{"formula": "SnCdAg2SeS3", "sg": "Cm", "xc": "r²SCAN+rVV10 and r²SCAN", "elastic constant C46 [GPa]": 0.1}
{"formula": "ordered CuIn0.5Ga0.5TeSe", "sg": "C2", "xc": "r²SCAN+rVV10 and r²SCAN", "elastic constant C11 [GPa]": 100, "elastic constant C12 [GPa]": 50.2, "elastic constant C13 [GPa]": 30.5, "elastic constant C22 [GPa]": 80.8, "elastic constant C23 [GPa]": 50.2, "elastic constant C33 [GPa]": 103}
{"formula": "cubic GaSb", "lab value": "C11 88.87 GPa (single crystal, 293 K, ultrasonic), C12 40.4 GPa (single crystal, 298 K, adiabatic), C44 42 GPa (single crystal)", "xc": "r²SCAN+rVV10 and r²SCAN", "elastic constant C11 [GPa]": 88.8, "elastic constant C12 [GPa]": 39.7, "elastic constant C44 [GPa]": 44.2}
{"formula": "Sr2FeScO5", "sg": "Cmc21", "xc": "r²SCAN+U and HSE06", "elastic constant C44 [GPa]": 64.5, "elastic constant C55 [GPa]": 56.3, "elastic constant C66 [GPa]": 73.4}
{"formula": "CrLuO4", "sg": "I4_122", "xc": "r²SCAN+U and HSE06", "elastic constant C11 [GPa]": 245, "elastic constant C12 [GPa]": 76.7, "elastic constant C13 [GPa]": 98.2, "elastic constant C33 [GPa]": 327, "elastic constant C44 [GPa]": 54.7, "elastic constant C66 [GPa]": 22.3}
{"formula": "GaZrMoO6", "sg": "P42nm", "xc": "r²SCAN+U and HSE06", "elastic constant C11 [GPa]": 295, "elastic constant C12 [GPa]": 193, "elastic constant C13 [GPa]": 165, "elastic constant C33 [GPa]": 402, "elastic constant C44 [GPa]": 99.8, "elastic constant C66 [GPa]": 191}
{"formula": "ordered Mg0.5Zn0.5F2", "sg": "Pnc2", "xc": "DFT (r2SCAN)", "elastic constant C44 [GPa]": 60.2, "elastic constant C55 [GPa]": 40.9, "elastic constant C66 [GPa]": 51.8}
{"formula": "MoO2Br2", "sg": "Cc", "xc": "r²SCAN+rVV10 and r²SCAN", "elastic constant C44 [GPa]": 21.8, "elastic constant C55 [GPa]": 13.5, "elastic constant C66 [GPa]": 10.9, "elastic constant C15 [GPa]": -0.4, "elastic constant C25 [GPa]": -9.0, "elastic constant C35 [GPa]": -10.6}
{"formula": "Cs3SbS3", "sg": "P213", "xc": "r²SCAN+rVV10 and r²SCAN", "elastic constant C11 [GPa]": 23.9, "elastic constant C12 [GPa]": 10.6, "elastic constant C44 [GPa]": 6.0}
{"formula": "Al2GaN3", "sg": "Cm", "xc": "DFT (r2SCAN)", "elastic constant C46 [GPa]": 7.4}
{"formula": "Mo2Ba3O8", "sg": "C2", "xc": "r²SCAN+U and HSE06", "elastic constant C11 [GPa]": 75.7, "elastic constant C12 [GPa]": 37.4, "elastic constant C13 [GPa]": 36.8, "elastic constant C22 [GPa]": 91.1, "elastic constant C23 [GPa]": 46.8, "elastic constant C33 [GPa]": 132}
{"formula": "PKU-5 (Al4B6O15)", "xc": "DFT (r2SCAN)", "elastic constant C15 [GPa]": 2.0}